Computed values

r²SCAN+rVV10 run on Sr2RhBiN in P4/mmm finished: imaginary part of the interband dielectric function at 3 eV = 6.0, imaginary part of the interband dielectric function at 5 eV = 5.7
DFT-r2SCAN run on orthorhombic Pd₈GaSn₂ in Immm finished: imaginary part of the interband dielectric function at 3 eV = 9.0, imaginary part of the interband dielectric function at 5 eV = 5.9